[r2SCAN+rVV10] CoPtSe4 (space group P2/m), two-dimensional crystal, 2 monolayers: E_vac − E_F = 5.73 eV
[DFT-PBEsol] Be2Se5Zn3 (space group R3m), neutral missing Se atom (v_Se) (site 3 of 5), 40-atom supercell: calculated maximum gap around the Fermi energy = 1.030 eV, calculated gap between the highest occupied and lowest unoccupied levels = 1.030 eV
[DFT-r2SCAN] Br6CsLi2Y (space group P1), neutral missing Br atom (v_Br) (site 6 of 6), 30-atom supercell: calculated maximum gap around the Fermi energy = 3.627 eV, calculated gap between the highest occupied and lowest unoccupied levels = 1.087 eV
[DFT-r2SCAN] BaRuO3 (barium ruthenate) (space group P63mc): lattice parameter a = 5.751 Å, unit-cell parameter c = 5.077 Å
[r2SCAN+D3(BJ)-ATM] Ba2Pt3Si4Zn (space group P-4m2), neutral B interstitial (B_i), pure-element reservoirs, 30-atom supercell: energy of formation = 1.09 eV
[DFT-r2SCAN] Sc2PTe2, Cl substituting for Te in a sheet, 12.5% Cl: N(E) within ~0.4 eV of E_F = 0.393 states/eV per atom
[DFT-PBEsol] Ti6RhCu (space group I4/mmm), (100) surface, 4.3 Å film: N(E) within ~0.2 eV of E_F = 1.434 states/eV per atom
[r2SCAN+SOC] CaZnGe (space group P63/mmc), (11-20) surface, 6.4 Å film: N(E) within ~0.2 eV of E_F = 0.433 states/eV per atom